Computed values

CuH8C10O4F6 (P-1) by r2SCAN+rVV10 shifted to the HSE06 gap → refractive index at 589 nm at 35° to the c axis 1.47, refractive index at 589 nm at 55° to the c axis 1.71, refractive index n at 15° from [010] (λ = 589 nm) 1.80
C2H5N4Cl (P21) by r2SCAN meta-GGA → r2SCAN band gap without spin-orbit coupling 4.14 eV
Ta2Ni3Pd4 (C2/m) by r2SCAN meta-GGA → unscreened Drude plasma frequency ħω_p 3.26 eV, minimum Drude plasma frequency over polarization directions 2.79 eV, solar absorptivity of the opaque material 42 %, light transmittance τ_v of a 10 nm layer 15 %, hyperbolic window width 0.00 eV, interband ε_2 averaged over 800–2500 nm 37
Ti5Si (R32) by r2SCAN meta-GGA → Ti 3d electron count per atom (filled states) 3.0, DOS-weighted average of E − E_F over occupied Ti 3d states -1.41 eV, Si 3p electron count per atom (filled states) 3.2, DOS-weighted average of E − E_F over occupied Si 3p states -3.37 eV
MgNi2F6 (P-31m) by r2SCAN+U → elastic constant C11 182 GPa, elastic constant C12 83.2 GPa, elastic constant C13 83.4 GPa, elastic constant C33 130 GPa, elastic constant C44 66.6 GPa, elastic constant C15 -5.1 GPa
Mg8Pt2Au (C2/m) by r2SCAN meta-GGA → ρλ product along the least favorable axis 15.8 ×10⁻¹⁶ Ω m²
Rb2ZrSeS2 (Cmcm) by r2SCAN+rVV10 → shear modulus of elasticity 12.0 GPa, Young modulus 31.2 GPa, Poisson ratio (ν) 0.30, ρ 3.59 g/cm^3, B 25.0 GPa, universal anisotropic index 1.4
ordered CoSb0.5As0.5 (Pmmn) by r2SCAN meta-GGA → V_zz at the Co nucleus 0.67 ×10²¹ V/m², EFG asymmetry parameter η at the Co site 0.76, unsigned quadrupole coupling constant (QCC) of Co 6.79 MHz, frequency of the uppermost Co NQR line 1.37 MHz, V_zz at the Sb nucleus 12.6 ×10²¹ V/m², EFG asymmetry parameter η at the Sb site 0.31